According to HSE06, the C-Y pair (C_O–Y_Hf) in ferroelectric orthorhombic HfO2 (charge 0, spin 1/2, on the O site with 4 Hf at a mean 2.18 Å, about C1 symmetry, nucleus: O with 3 Hf at 2.04 to 2.14 Å, 2.68 Å from the atom with the most spin) (remark: the electron may be partly the host's own) has a ¹⁷O principal hyperfine coupling constant (smallest in magnitude) of -6.71 MHz, an intermediate-magnitude principal value of the ¹⁷O hyperfine tensor of -6.81 MHz, a principal component of A(¹⁷O) with the largest absolute value of -23.3 MHz and a core-polarization contribution to the ¹⁷O isotropic hyperfine coupling constant of 4.20 MHz.
At the r2SCAN+rVV10 on rescaled r2SCAN geometries level, the bound P–vacancy pair, with the vacancy on the Hf site, in cubic HfN in No. 225 (P coordinated by 1 N, vacancy formation energy included, P referenced to P2 gas and removed Hf to elemental Hf) (remark: not checked against measurements) shows an E_sol (no ZPE) of 4.14 eV and an energy of solution corrected for zero-point vibrations using r2SCAN frequencies of 4.18 eV.
At the HISS level, interstitial O near the interface of monoclinic HfO2(001) on amorphous SiO2 (2.1 Å into the monoclinic HfO2 from interface 1, bonded to 1 O at charge +2, bonded to 1 Hf + 2 Si at charge -2) (remark: one site in one model; a metastable level in HSE06; includes a wider rearrangement of the stack; the defect moves or rebonds away from this site; not converged with the cell's size; its depth differs with its charge; the same calculation in HSE06 missed its lab check) shows a (+1/0) charge transition level above the VBM of monoclinic HfO2 of 1.68 eV.
At the optB86b-vdW on r2SCAN geometries level, V migration by the interstitial mechanism in IrSi in Pnma (axes b < a < c) (remark: not checked against measurements) shows a migration energy for three-dimensional diffusion of 1.67 eV and a transition-state solution energy of V, highest saddle, vs. elemental bulk V of 3.12 eV.
According to r2SCAN, an O atom (of a hydroxyl; neighbours Ga at 2.06 Å (which has 6 O), Ga at 2.08 Å (4 O), In at 2.23 Å (6 O); H at 1.034 Å; 1.03 Å from the defect) at interstitial H (charge -1; as a hydroxyl; nearest metals In at 2.5 Å, In at 2.5 Å, Ga at 2.5 Å, Ga at 2.6 Å and In at 2.6 Å) in amorphous In-Ga-O with In:Ga = 1:2 (remark: such values missed their lab check; a learned potential made the glass; metals trap two of the electrons, and in HSE06 such forms are almost never as stable as charge +1) has a ¹⁷O quadrupole coupling C_Q (eQV_zz/h) of -2.45 MHz and an EFG tensor asymmetry of 0.88.
At the r2SCAN with HSE06 band edges + a hydrogenic model with r2SCAN's band mass level, a Li interstitial in cubic ordered In0.25Al0.75As in No. 215 (chemically ordered alloy) (remark: a lower state may be missing) shows an ε(1+/0) − Ev of 2.10 eV and an Ec − ε(1+/0) of 0.05 eV.
According to HSE06 on r2SCAN geometries, a Zn atom (bonded to 4 O; 2.44 Å from the defect) at interstitial H (charge +1; as a hydroxyl; nearest metals Zn at 2.4 Å, Zn at 2.4 Å, Zn at 2.6 Å, Ga at 2.7 Å and Zn at 2.7 Å) in amorphous Ga-Zn oxide (Ga:Zn = 1:1) (remark: such values missed their lab check; a learned potential made the glass; includes a lasting rearrangement of the glass) has a ⁶⁷Zn NMR quadrupolar coupling parameter C_Q of 17.0 MHz.
According to HSE06-D3(BJ)//r2SCAN+rVV10, the reaction O-H* + Zr(NMe2)4 → O-Zr(NMe2)3* + HNMe2 (first ligand exchange) on hydroxylated bixbyite In2O3(111), with 3.4 bridging OH per nm² (1.78 nm² cell) (remark: r2SCAN+rVV10 missed its lab check on barriers; a barrierless path may exist) has an activation energy from the adsorbed state of 0.09 eV, a saddle-point energy relative to the separated reactants of -2.23 eV, a reverse reaction barrier relative to the adsorbed product state of 0.45 eV and an effective energy barrier including the desorption step (largest climb from any state to any later state) of 0.71 eV.
At the r2SCAN+rVV10 on rescaled r2SCAN geometries level, a N interstitial in cubic RuTi in No. 221 (NH3/H2 atmosphere at 1 bar per gas, in the absence of compound formation) (remark: not checked against measurements) shows a log10 of the nitrogen solubility (atoms per host atom) at 100 °C of -3.7.
At the HISS + transition-state theory with r2SCAN prefactors level, H interstitial in amorphous In-Zn-O (In:Zn = 2:1) (168-atom model no. 6) (remark: a learned potential made the glass; the activation energy is too high, to judge by measurements; corrected for the glass's own relaxation) shows a log10 of the Arrhenius prefactor of the diffusivity in cm²/s for charge +1 between 100 and 400 °C of -1.6.
At the HSE06 ΔSCF on r2SCAN geometries level, the O atom (of those within 4 Å) whose 1s level changes most at an O vacancy holding one H (charge +1) in glassy Ga2O3 (remark: not checked against measurements; a learned potential made the glass; some sites include a lasting rearrangement of the glass) shows a 1σ width of the O 1s core-level shift (CLS) distribution for 24 sites of 0.45 eV.
According to HSE06, the Sn-F pair (Sn_Ga–F_i) in monoclinic InGaZnO4 in No. 10 (cation-ordered structure, total magnetic moment 1 μB for q = +1 and 0 μB for q = 0) has a mass-weighted displacement ΔQ between charge states +1 and 0 of 5.10 amu^½ Å and a peak atomic displacement for the +1/0 charge-state pair of 0.61 Å.
According to binary-encounter-Bethe (BEB) theory on G0W0 levels//ωB97X-D3(BJ), gaseous Y(SH)2 (name: bis(sulfanyl)yttrium) (remark: not checked against measurements) has a total electron-impact ionization cross section at 8 eV of 0.454 Å², a total electron-impact ionization cross section at 10 eV of 1.11 Å², a total electron-impact ionization cross section at 12 eV of 2.86 Å², a total electron-impact ionization cross section at 15 eV of 5.45 Å², a total electron-impact ionization cross section at 20 eV of 8.87 Å² and a total electron-impact ionization cross section at 30 eV of 12.6 Å².
At the rev-vdW-DF2 level, CH3CH(CH3)OH* on Ru(0001) with C5H5 preadsorbed at 1.9 nm⁻² (1.59 nm² surface supercell) (remark: this method missed its lab check on clean surfaces) shows an adsorption energy E_ads (negative = bound) of -0.71 eV.
At the r2SCAN+rVV10 level, AlMe2(OiPr) adsorbed on bare β-Si3N4(0001) (adsorbed without dissociation, 0.67/nm²) (remark: the surface is metastable, as it has a lower form; at best metastable, as a reacted form is lower in r2SCAN+rVV10) shows an energy cost of deforming the surface to its adsorbed geometry of 1.10 eV, an adsorbate strain energy (distortion/interaction analysis) of 4.25 eV, an interaction energy of adsorbate and substrate frozen in their adsorbed geometries of -10.75 eV and a nonlocal vdW term of the adsorption energy of -0.56 eV.
At the optB88-vdW//rev-vdW-DF2 level, CCHCHCHC adsorbed on Ir(100) (remark: the same calculation in rev-vdW-DF2 missed its lab check) shows a formation energy referenced to gas-phase CH4 and H2 of 4.45 eV.
According to RPBE//rev-vdW-DF2, the reaction SiH3CH3* → SiH2CH3* + H* on Si-terminated TaSi2(10-12) precovered with 17.7 Ta per nm² (1.53 nm² cell) (remark: it may split as it lands; the layer has a lower arrangement that the search missed; further bonds break past the saddle) has an activation barrier relative to the adsorbed reactant of 0.40 eV.
At the PBEsol (partly with r2SCAN force constants) + T-matrix level, substitutional Ru in diamond-cubic Ge in No. 227 (charge state q = 0) (remark: not checked against measurements; from a small supercell, whose images affect the defect strongly; the host's gap nearly or wholly closes in this functional; sensitive to a small gap between the defect's levels) shows a frequency of the lowest phonon-scattering resonance, sharp or broad, determined from scattering phase shifts of 2.0 THz.
At the transition-state theory with Eckart tunneling on ωB97M-V//ωB97X-D3(BJ) level, the gas-phase protolysis WOCl4 + CH3CH(CH3)OH → WO(CH3CH(CH3)O)Cl3 + HCl (remark: this method missed its lab check on rates; overstated, as the saddle lies below the reactants) shows a log10 per-collision reaction probability (HPL, 100 °C) of -4.2, a log10 per-collision reaction probability (HPL, 200 °C) of -4.6, a log10 per-collision reaction probability (HPL, 300 °C) of -4.8 and a log10 per-collision reaction probability (HPL, 400 °C) of -4.9.
At the RPBE level, grain boundary diffusion of Te along the Σ5 (310)[001] symmetric tilt grain boundary in fcc Rh (remark: the same calculation in r2SCAN missed its lab check) shows a relative energy of substitutional Te, referenced to the most stable Te state there of 0.00 eV, an energy of the Te_Rh–V_Rh pair relative to the most stable Te state there of 0.65 eV and an energy penalty for Te as an interstitial or interstitialcy relative to its most stable state there of 1.02 eV.
At the r2SCAN on HSE06 geometries level, F on O's site next to Hf on Zr's site in monoclinic ZrO2 in P21/c (charge 0, spin 1/2, on the O site with 3 Zr at a mean 2.09 Å, about C1 symmetry, nucleus: Zr with 7 O at 2.07 to 2.26 Å, 3.39 Å from the atom with the most spin) (remark: not checked against measurements) shows a ⁹¹Zr nuclear quadrupole coupling constant (NQCC) of -27.2 MHz.
At the r2SCAN on PBEsol geometries level, randomly placed Ni vacancies in Ni3Al in Pm-3m (5.8 per 100 lattice sites, or 8% of the Ni sites, begun with parallel moments) (remark: any ferromagnetism of this host is weak, and may not be real; this functional tends to overestimate metals' moments) shows a N(EF) of 0.61 states/(eV atom).
According to rev-vdW-DF2, an ordered monolayer of the amine C4H11N (R-NH2 → RNH2*, R = butyl) on bare (100)-oriented TiN surface (3.2 molecules per square nanometre, with 2 in the computational cell) (remark: this kind of calculation missed its lab check; such changes were mostly too negative; its size may be too small, as electrons can leak through the layer) has a work function shift relative to the uncoated surface of -1.42 eV.
According to r2SCAN+rVV10, antipolar orthorhombic (Pbca) HfO2 with Y on 6.25% of the cation sites and compensating vacancies on 1.56% of the O sites (clamped to the polar phase's (001) plane at 0% biaxial strain, in its own lowest orientation, one quasi-random Hf30Y2O63 cell) (remark: not checked against measurements) has a pseudocubic lattice parameter, shortest axis of 5.034 Å, an intermediate pseudocubic lattice constant of 5.062 Å and a longest pseudocubic axis of 5.245 Å.
At the LAK on r2SCAN geometries level, an O atom (bonded to 1 Ga and 3 Zn; 2.59 Å from the defect) at an O vacancy with one H 2.3 Å away (charge -1; as H on metal; the missing O was bonded to 1 Ga and 3 Zn; the metals nearest to the vacant site are Ga at 1.5 Å, Zn at 1.7 Å, Zn at 1.7 Å, Zn at 2.6 Å and In at 3.4 Å) in amorphous In-Ga-Zn oxide (In:Ga:Zn = 1:3:6) (remark: such values missed their lab check; a learned potential made the glass; metals trap two of the electrons, and in HSE06 such forms are almost never as stable as charge +1) shows a ¹⁷O quadrupole coupling C_Q (eQV_zz/h) of -2.38 MHz.
At the HSE06 level, a Si interstitial in CuAu-ordered Ga0.5Al0.5As in No. 115 (chemically ordered alloy) (remark: a lower state may be missing; a charge may not be stable; this method missed its lab check) shows an ε(0/2-) − Ev of 1.74 eV and an Ec − ε(0/2-) of 0.11 eV.
According to binary-encounter-Bethe (BEB) theory on G0W0 levels//ωB97X-D3(BJ), gaseous EtCHO (name: propanal) (remark: not checked against measurements) has a Maxwellian electron-impact ionization rate coefficient at Te = 2 eV of 1.2e-16 m³/s, a Maxwellian electron-impact ionization rate coefficient at Te = 3 eV of 1.2e-15 m³/s, a Maxwellian electron-impact ionization rate coefficient at Te = 5 eV of 9.3e-15 m³/s and a Maxwellian electron-impact ionization rate coefficient at Te = 10 eV of 5.6e-14 m³/s.
At the PBEsol ΔSCF on HSE06 geometries level, a Si atom (bonded to 2 Ge at 2.39 Å and 1 Si at 2.48 Å; 2.0 Å from the defect's centre; 4.9 Å into the Si0.5Ge0.5 from the interface) at a Si vacancy (charge 0; 3.5 Å into the Si0.5Ge0.5 from the interface) in a stack of heteroepitaxial Si0.5Ge0.5 on Si(001) constrained to the substrate's in-plane lattice constant (remark: atoms' shifts narrowly missed their lab check; one small model of the interface; the frozen core made Si's shifts 12% too large in test molecules) shows a ΔBE (Si 2p, same atom, with defect minus without) of 0.00 eV, a Si 2p binding-energy shift excluding final-state screening, vs. the same atom with no defect of 0.44 eV and a contribution of final-state screening to the silicon 2p XPS shift compared with the same atom without the defect of -0.44 eV.
At the PBEsol on rescaled r2SCAN geometries level, a F interstitial in cubic PtAl2 in No. 225 (lowest-energy site, F coordinated by 2 Al, host Pt atoms relaxed off their lattice sites, F supplied by HF releasing H2) (remark: not checked against measurements; the lowest interstitial has a host atom off its site, which may take a high barrier to reach; in the undisturbed crystal it would dissolve less, bind to vacancies more strongly and perhaps move faster) shows an E_sol (no ZPE) of 0.61 eV and an energy of solution corrected for zero-point vibrations using r2SCAN frequencies of 0.54 eV.
At the LAK on r2SCAN geometries level, InGaZnO4 (R3m) containing 1.4×10²¹ cm⁻³ of Ge_Zn defects (11.1% of Zn sites) (layered Ga/Zn ordering, periodically repeated neutral impurities of Cs symmetry, r2SCAN lattice of the pure host crystal, spin-orbit coupling not included) (remark: not checked against measurements) shows a Fermi level position above the conduction band edge of the undoped host in the rigid-band approximation (RBA) at the same electron count of 1.848 eV and a DOS(EF) of the pristine host under equivalent rigid-band electron doping of 3.1e+21 per eV per cm³.
According to HSE06, the Ge-Si pair (Ge_Al–Si_Al) in wurtzite AlN (charge -1, spin 1/2, about Cs symmetry, nucleus: Al with 4 N at 1.87 to 1.92 Å, 2.86 Å from the atom with the most spin, mean of 2 alike) (remark: this charge is never the stable one) has an e²qQ/h of ²⁷Al of -2.88 MHz, an asymmetry parameter of the electric-field-gradient (EFG) tensor of 0.72, a net spin within the atom's Voronoi cell of 0.056 electrons, a local s-channel spin population (PAW-sphere projection) of -0.001 electrons, a p-orbital spin population in the atom's PAW sphere of 0.005 electrons and a d-projected spin magnetization within the atom's PAW sphere of 0.008 electrons.
At the rev-vdW-DF2 level, the reaction CH3C(N)NC* → CH2C(N)NC* + H* on Al/Ru-terminated RuAl(110) (remark: this method missed its lab check) shows an activation barrier relative to the adsorbed reactant of 0.99 eV.